Computed values

According to PBE+D3, an I-on-S substitution in Bi<sub>3</sub>Te<sub>2</sub>S [No. 164] (1 out of 6) has a computed widest gap near the Fermi level of 0.202 eV and a computed gap between filled and empty levels of 0.000 eV.
According to PET-MAD-S 1.6+D3(BJ) (machine-learned potential), Ca<sub>2</sub>NCl [No. 164] has a volume of 18.7 Å³ per atom.